{"formula": "Li2SrSnTe2Se2", "sg": "Fmm2", "xc": "LDA", "alloy formation enthalpy from the I-42m parent compounds Li2SrSnSe4 and Li2SrSnTe4 [meV per atom]": 11.29}